Calculations on an excess Fe atom dissolved in fluorosilicate glass (SiOF) at 7% F (EF − E_VBM = Eg/2) with r2SCAN+rVV10 on r2SCAN geometries (remark: not checked against measurements; the glass is a bond-switching model) yield a preferred charge state of 1 e.

Calculations on Ag on an interstitial site at the 90° Lomer dislocation in cubic germanium (Fd3̄m) (Burgers vector 1/2⟨110⟩, line along ⟨110⟩, glide plane (001), core structure: 5/7 ring, one defect per 16.1 Å of line) with HSE06 on r2SCAN geometries (remark: not checked against measurements; an electronic state is unsure; the crystal between the cell's cores is strongly sheared) yield an equilibrium charge state q at the dislocation core for EF = E_VBM + 12% of Eg of 1 e and a stable q (bulk site, EF 12% of the way from VBM to CBM) of 1 e.

With HSE06 on r2SCAN geometries, we obtain for an extra Sn atom in hydrogenated amorphous carbon (a-C:H) with 36% H (Fermi level at mid-gap) (remark: not checked against measurements; the glass is a bond-switching model; no lower charge was tried) a preferred charge state of 0.00 e.

Calculations on Sr interstitial in a-Si₂N₂O (EF − E_VBM = Eg/2) with DD-PBE0 on r2SCAN geometries (remark: not checked against measurements; a learned potential made the glass; no lower charge was tried; the guest binds to a flaw of the glass in some cells) yield a preferred charge state of 2 e.

Calculations on Si-site Ta at a full 60° dislocation in cubic elemental silicon (Fd3̄m) (Burgers vector 1/2⟨110⟩, line along ⟨110⟩, glide plane (111), core structure: glide set, with a 5/7 ring and its core atoms paired along the line, one defect per 15.4 Å of line) with HSE06 on r2SCAN geometries (remark: not checked against measurements) yield a thermodynamically stable defect charge state at the core, midgap Fermi level of 1 e, an equilibrium charge state q in the bulk for EF = E_VBM + Eg/2 of 0.00 e, a charge transition level ε(+1/0) at the dislocation core, relative to the bulk VBM of 0.69 eV, a charge transition level ε(+1/0) in the bulk, relative to the VBM of 0.36 eV and a charge transition level ε(0/-1) in the bulk, relative to the VBM of 0.81 eV.

With DD-PBE0 on r2SCAN geometries, we obtain for an added indium atom in amorphous SiOₓ at x = 1.75 (EF − E_VBM = Eg/2) (remark: not checked against measurements; the glass is a bond-switching model) a preferred charge state of 1 e.

Calculations on interstitial Li at the core of the basal 30° Shockley partial dislocation with C core atoms in hexagonal carborundum (P6₃mc) (4H polytype, Burgers vector 1/3⟨1-100⟩, line along ⟨11-20⟩, glide plane (0001), core structure: glide set, with its core atoms paired along the line, one defect per 12.3 Å of line) with HSE06 on r2SCAN geometries (remark: not checked against measurements) yield a thermodynamically stable defect charge state at the core, midgap Fermi level of 1 e, an equilibrium charge state q in the bulk for EF = E_VBM + Eg/2 of 1 e and a charge transition level ε(+1/-1) at the dislocation core, relative to the bulk VBM of 1.69 eV.

Calculations on Be_In at the perfect screw dislocation in cubic indium(III) phosphide (F4̄3m) (Burgers vector 1/2⟨110⟩, line along ⟨110⟩, core structure: glide set, reconstructed with a double period, one defect per 16.7 Å of line) with HSE06 on r2SCAN geometries (remark: not checked against measurements) yield a thermodynamically stable defect charge state at the core, midgap Fermi level of 1 e, an equilibrium charge state q in the bulk for EF = E_VBM + Eg/2 of -1 e and a charge transition level ε(+1/-1) at the dislocation core, relative to the bulk VBM of 0.98 eV.